| formula | space group | system | method | remark | result |
|---|---|---|---|---|---|
| potassium bismuth fluoride KBiF6 | P42/mcm | - | GGA-PBEsol | - | computed width of the largest electronic gap close to E_F 5.063 eV; computed HOMO-LUMO gap 2.995 eV |
| orthorhombic MgSiN2 | - | neutral magnesium-site vacancy, vs. pure elements, 32 atoms/cell | PBE+D3(BJ) | doubtful: it includes the strain energy of another functional's geometry | formation energy E_f 6.6 eV |